First-principles data

Formula	Symmetry	Case	Method	ΔEf [eV]
CaCu3Ru4O12	Im-3	neutral Ca vacancy, Ca-rich	r²SCAN	5.94
Sr3Cu2Cd2As4	P-3m1	neutral Cd vacancy, Cd-rich	r²SCAN	0.67
EuMgSi	Pnma	neutral Mg vacancy, Mg-rich	r²SCAN	1.39
V2Se3	P21/m, No. 11	neutral Va_Se defect, 2e (0.74, 0.25, -0.0), Se-rich environment	r²SCAN	2.64
platinum(II) sulfide	P42/mmc, No. 131	neutral v_S defect, S-rich limit	r²SCAN	3.85
SmCoGe	Pnma, No. 62	neutral v_Ge defect, Ge-rich limit	r²SCAN	3.18
CaMg2Ni9	R-3m, No. 166	neutral v_Ni defect, Wyckoff 6c, x = 0, y = 0, z = 0.33, nickel-rich	r²SCAN	0.82
La2Rh7	R-3m	neutral Rh vacancy, site 6c at 0 0 0.11, Rh-rich	r²SCAN	0.83